{"formula": "P occupying a Ni site at the coincidence-site-lattice Σ7 (321)[-111] symmetric tilt boundary in CsCl-type NiAl", "case": "most favorable segregation site, 1 solute per 0.92 nm²", "xc": "r2SCAN", "shortest P-Ni distance from the solute [Å]": 2.28, "shortest P-Al distance from the solute [Å]": 2.41, "Voronoi volume of the P solute [Å³]": 13.7}